Calculated properties

Within rev-vdW-DF2, the band of the antisymmetric Al-O stretch of O bonded to three Al (one mode per cell) at the reacting site after the step O-SiMe3* + AlMe3 → O-AlMe2* + SiMe4 (earlier: SiMe3(NMe2) binds at O-H and loses NMe2 as HNMe2) on hydroxylated α-Al2O3(0001) surface with 15.3 bridging OH groups per nm² (slab model with a cell area of 1.4 nm²) (remark: not checked against measurements; the product may have lower forms) is found to have an infrared intensity I⊥ (per cell, field perpendicular to the surface plane) of 110 km/mol. Within HSE06 on r²SCAN geometries, an O atom (bonded to 3 In and 1 Ga; 3.31 Å from the defect) at an O vacancy with one H 2.1 Å away (charge -1; as H on metal; the missing O was bonded to 2 Ga and 1 Zn; the metals nearest to the vacant site are Ga at 1.6 Å, Zn at 1.9 Å, Ga at 1.9 Å, Ga at 2.7 Å and Zn at 3.4 Å) in a-InGaZnO (In:Ga:Zn = 2:1:1) (remark: such values missed their lab check; a learned potential made the glass; it may ionize in a larger cell; metals trap two of the electrons, and in HSE06 such forms are almost never as stable as charge +1) is found to have a ¹⁷O quadrupole coupling constant (C_Q) of -1.20 MHz. Within r²SCAN on rescaled PBEsol geometries, an isolated 3 nm thick (111) slab of cubic cobalt (space group Fm-3m, #225) (15 atomic layers thick, [10-1] transport direction, T = 300 K) (remark: not checked against measurements) is found to have a ballistic conductance per unit width of 44.5 G₀/nm, a conductance per unit cross-section in the ballistic limit of 1.13 ×10¹⁵ S/m², a ratio of ballistic conductance per cross-sectional area to that of the bulk of 0.872, a bulk-normalized conductivity (CRTA, same τ as bulk) of 0.854 and a majority-spin fraction of the ballistic conductance of 50 %. The etch step Cl2(g) → 2 Cl (together on the site's own Si), with the surface's Ge-Si (the named bond) and Si-Cl parted, and Ge-Cl formed (the first reaction of Cl2 near the Si-Ge back bond of (*Ge)(*Si)SiCl2; once the site has reacted with 1 Cl2) on Si0.5Ge0.5(100)-(2×1), with one Cl on each dimer atom (1.22 nm² cell) was studied in r²SCAN+rVV10 (remark: this method missed its lab check on barriers; a higher saddle may lie on the way; another bond may react more easily; includes the strain of a crowded layer; one random arrangement of the alloy), where its activation barrier relative to the adsorbed state equals 0.74 eV, its ΔETS (relative to the separated reactants) equals 0.53 eV, its reverse activation energy equals 2.75 eV and its effective activation energy Ea,eff (largest uphill climb from any state to a later one) equals 0.74 eV. The etch step H2O2(g) → H2O (near the surface, with no covalent bond to it) + O (on the site's own Si and its neighbour Si), with the surface's Si-Si (the named bond) parted (the first reaction of H2O2 near the Si-Si chain bond of (*Si)(*SiH)2Si(OH)) on (110)-oriented silicon in which every top surface atom carries one H atom (lateral cell size: 1.25 nm²) was studied in HSE06-D3(BJ)//r²SCAN+rVV10 (remark: not checked against measurements), where its reactant adsorption energy (negative if bound) equals -0.35 eV and its E_rxn (product minus isolated reactants) equals -4.99 eV. gaseous RhCp(C2Me2)(CO) (name: (2-butyne)(carbonyl)(cyclopentadienyl)rhodium) was studied in binary-encounter-Bethe (BEB) theory on G0W0 levels//ωB97X-D3(BJ) (remark: not checked against measurements), where its total electron-impact ionization cross section at 50 eV equals 31.6 Å², its total electron-impact ionization cross section at 70 eV equals 33.3 Å², its total electron-impact ionization cross section at 100 eV equals 32.4 Å², its total electron-impact ionization cross section at 200 eV equals 25.8 Å², its total electron-impact ionization cross section at 500 eV equals 15.3 Å² and its total electron-impact ionization cross section at 1000 eV equals 9.27 Å². Within HSE06, a manganese–beryllium defect pair (Mn(Ga)–Be(i)) in alpha-gallium(III) nitride (charge +1, spin 5/2, about Cs symmetry, nucleus: Mn with 4 N at 1.97 to 2.18 Å and 1 Be at 2.28 Å, part of the defect and with the most spin) is found to have a ∫(ρ↑ − ρ↓) dV over the atom's Voronoi cell of 4.521 electrons, a l = 0 projected spin population in the atom's PAW sphere of 0.041 electrons, a p-orbital spin population in the atom's PAW sphere of 0.069 electrons and a d-orbital spin population in the atom's PAW sphere of 4.252 electrons. Within r²SCAN+rVV10, initially clean NiSi(010) (Pnma setting, b the shortest axis) after adsorption of 3.5 N/nm² (in-plane supercell area: 1.13 nm2) (remark: a rebuilt layer, which a real surface needn't reach; the starting surface has a lower form) is found to have a work function Φ of 4.81 eV and a work-function difference, modified minus unmodified surface of 0.03 eV. Within PBEsol on HSE06 geometries, an indium–niobium defect pair (In(Hf)–Nb(Hf)) in monoclinic hafnia (space group P21/c, #14) (spin-1/2 center with charge -1 and roughly C1 symmetry) is found to have a spin population summed over all Hf atoms of 0.08 electrons, a spin population summed over all In atoms of 0.01 electrons, a spin population summed over all Nb atoms of 0.68 electrons and a spin population summed over all O atoms of 0.23 electrons. The reaction Ca(CO)* + CO(g) → Ca(CO)2* at a top Ca atom (originally bonded to 7 F) on CaF2(111) facet (in-plane supercell area: 1.52 nm2) was studied in ωB97M-V//r²SCAN+rVV10 (remark: not checked against measurements; a state may be metastable), where its ligand-uptake reaction energy equals 2.91 eV. A hydroxyl's H at interstitial H (charge +1) in amorphous form of InGaZnO4 was studied in HSE06 on r²SCAN geometries (remark: such values missed their lab check, which had only other elements; a learned potential made the glass; some sites aren't minima in HSE06; some sites include a lasting rearrangement of the glass), where its ²H quadrupole coupling constant magnitude C_Q averaged over the 4 sites where the parent O is coordinated by 2 In equals 0.253 MHz, its ²H quadrupole coupling e²qQ/h (C_Q), average magnitude over the 7 sites with the H-bearing O bonded to 2 In and 1 Ga equals 0.262 MHz and its ²H quadrupole coupling e²qQ/h (C_Q), average magnitude over the 9 sites with the H-bearing O bonded to 1 In and 1 Ga equals 0.194 MHz. Within PBEsol + a Boltzmann size-effect model, hexagonal Laves phase YOs2 ((0001)-oriented single crystal, current direction [11-20], completely diffuse boundary scattering at the surfaces) (remark: not checked against measurements; its bulk resistivity comes from a calculation that missed its lab check; the phonons aren't converged; the lattice has imaginary phonons at 295 K in one or more functionals; the mean free path is too short for Boltzmann transport to be reliable) is found to have a thin-film resistivity at 295 K and 5 nm thickness of 96.3 micro-ohm cm, a thin-film resistivity at 295 K and 10 nm thickness of 91.2 micro-ohm cm and a thin-film resistivity at 295 K and 20 nm thickness of 88.7 micro-ohm cm. Within rev-vdW-DF2, the reaction Al(CH3)3* → Al(CH3)2* + CH3* on Ru(0001) precovered with 9.8 O per nm² (1.02 nm² cell) (remark: this method missed its lab check on clean surfaces' barriers; an adsorbed state may be short-lived; no saddle, as the path falls straight to the products; the top lies below the separated reactants or products) is found to have a ΔE_max of the proposed path vs. adsorbed reactant of -0.04 eV. Within ωB97M-V//r²SCAN+rVV10, pyridine adsorbed on fluorinated wurtzite ZnO(0001), with 5.6 bridging F per nm² (adsorbed without dissociation, 0.92/nm²) (remark: not checked against measurements; the slab has an unscreened polarization field; a bond of the surface opens) is found to have an adsorption energy, negative when adsorption is favourable of -1.49 eV. Within r2SCAN, an O atom (bonded to 4 Zn; 3.66 Å from the defect) at an O vacancy (charge +2; the missing O was bonded to 1 Ga and 2 Zn; nearest metals Zn at 2.0 Å, Zn at 2.7 Å, Ga at 2.7 Å, Zn at 2.8 Å and Zn at 3.0 Å) in a-Ga-Zn-O (cation ratio Ga:Zn = 1:5) (remark: such values missed their lab check; a learned potential made the glass; includes a lasting rearrangement of the glass) is found to have a ¹⁷O quadrupole coupling constant (C_Q) of -1.46 MHz and a η (EFG) of 0.66. the reaction Ni(iPr-amd)2(g) → Ni(s) + 2 CH3CH(CH3)NCHCH3(g) + 2 C2H2(g) + 2 HCN(g) + 3 H2(g) (iPr-amd: N,N'-diisopropylacetamidinate) was studied in ωB97M-V with measured sublimation enthalpies (remark: this method missed its lab check), where its enthalpy of reaction at 298 K equals 8.12 eV. A gallium–gallium defect pair (Ga(Mg)–Ga(Mg)) in periclase (magnesia) (most stable configuration of each charge state) was studied in HSE06 (remark: the pair may not be bound; not checked against measurements), where its lowest eigenvalue of the elastic dipole tensor in charge state -2, with the Fermi level at the VBM (positive for lattice expansion) equals 26.7 eV, its median eigenvalue of Pij for q = -2 and EF = Ev (positive = lattice expansion) equals 30.4 eV and its P1 in the -2 charge state for EF = Ev (elastic dipole principal values ordered P1 ≥ P2 ≥ P3, positive for dilatation of the crystal) equals 35.9 eV. the bond-breaking step CH3CH(CH3)OH* → CH3C(CH3)OH* + hydrogen adatom on rhodium (111) with a preadsorbed CH2CHCH2 density of 3.0 nm⁻² (periodic surface cell of 1.01 square nanometres) was studied in rev-vdW-DF2, where its C-H separation at the saddle point for the dissociating bond equals 1.54 Å, its magnitude of the imaginary vibrational wavenumber at the saddle point, slab kept rigid equals 801 1/cm, its total net Bader charge of the adsorbed species in the TS geometry equals -0.01 e and its zero-point energy contribution to the forward activation barrier equals -0.15 eV. an individual H atom on the (211) surface of Mo was studied in r²SCAN+rVV10 (remark: not checked against measurements; the slab's magnetism may be an artefact), where its adatom adsorption energy, E_ads = E(slab+atom) − E(slab) − E(atom) equals -3.240 eV. Within r²SCAN+rVV10, a surface Al atom (bonded to 3 Al, and to 5 C and Pt of the adsorbate; 2.3 Å above the adsorbate-free surface's top heavy atom) beside reacted Pt(MeCp)Me3 (split into C3H9Pt (on Al) and C6H7 (on Al)) on bare Al(111) surface (adsorbed at an areal density of 0.91/nm²) (remark: other products may be lower) is found to have a minimum Al–Al bond length of 2.76 Å, a d_max(Al–Al) of 2.91 Å, a smallest r(Al–C) to the adsorbed species of 2.25 Å, a longest surface–adsorbate Al–C bond of 2.31 Å and a length of the Al-Pt bond to the adsorbed species of 2.62 Å. The reaction Si-C + H2S → Si-SH + H-C of one molecule with one Si-C bond in amorphous SiOCN with 11% H (modelled as Si40O40N18C10H14) (at one 1.98 Å bond picked for a low transition state and for a low product, with the attacked Si bonded to 2 O, 1 N and 1 C, and the leaving C to 2 H and 2 Si at angles of 97°, 109° and 140° to the bond) was studied in r²SCAN on r²SCAN+rVV10 geometries (remark: barely checked against measurements; the glass is a bond-switching model; probably about 0.2 eV too low, to judge by coupled cluster on molecules), where its activation energy relative to the molecule's lowest-energy state next to the bond equals 1.05 eV. Within r²SCAN on HSE06 geometries, a gallium–vacancy defect pair (Ga(Ti)–V(O)) in rutile titania (space group P42/mnm, #136) (charge 0, spin 1/2, about C1 symmetry, nucleus: O with 3 Ti at 1.86 to 2.02 Å, 2.02 Å from the atom with the most spin) (remark: the defect's images may have set the spin's place; in a test radical the isotropic part was over 25% off the all-electron value) is found to have a ¹⁷O Fermi contact term of 4.10 MHz and an electron–nuclear dipolar coupling constant T for ¹⁷O (A∥ = A_iso + 2T) of -2.14 MHz. tetragonal (P42/nmc) Hf0.5Zr0.5O2 with La on 6.25% of the cation sites and Ta on 6.25% of the cation sites (clamped to the polar phase's (001) plane at 0% biaxial strain, in its own lowest orientation, one quasi-random Hf14Zr14La2Ta2O64 cell) was studied in r²SCAN+rVV10 (remark: the tetragonal cell is distorted, and is tetragonal only on average), where its average bond length of Ta equals 1.966 Å. Within LDA, Al0.67Sc0.33N (wurtzite), Ca content 2.08% and Ti content 2.08% of cation sites (zero external stress, single Al30Sc16TiCaN48 SQS cell, concerted ferroelectric switching via layered hexagonal geometry) (remark: the same calculation in r2SCAN+rVV10 missed its lab check; real films switch at far lower fields) is found to have an intrinsic coercive field from max. dE/dP along the path, forward switching of 7.3 MV/cm and a backward intrinsic coercive field (maximum-slope estimate from the switching path) of 6.8 MV/cm.